DFT results

DD-r²SCANH with spin-orbit coupling gives the silver gallium aluminum oxide Ag2GaAlO4 (Pc, No. 7) a calculated E_gap of 3.08 eV.
DFT (r2SCAN) predicts that Mn2Ni3Ga intermetallic (P63/mmc, No. 194) has a volume per atom of 12.5 Å^3/atom.
DFT (r2SCAN) predicts that VPtAl intermetallic (F-43m, No. 216) has an enthalpy of formation of -0.64 eV per atom.
DFT (r2SCAN) gives a (001) slab of GeIrO4 (P2/m, No. 10) (slab: large) a hydrogen adsorption energy calculated with the r²SCAN functional of -0.72 eV, an OOH adsorption energy (r2SCAN) of 4.91 eV and a r2SCAN adsorption energy of H relative to that of OOH of -5.63 eV.
r²SCAN+rVV10 gives CsSi13P3 (Pmmn) a net spin moment of 0.00 μB per atom.
DFT (r2SCAN) gives a (0001) slab of gallium aluminum oxide Ga2Al4O9 (P-3c1, No. 165) a VBM depth below vacuum of 6.76 eV.
G0W0 from r²SCAN predicts that CsNaAl2Te2S2 (C2/c) (against: water) has a bandgap calculated with G0W0 of 3.82 eV.
r²SCAN+U gives the chromium titanium tantalum oxide CrTiTaO6 (P42nm, No. 102) a mass density of 6.48 g cm⁻³ and an energy relative to competing phases of -1 meV/atom.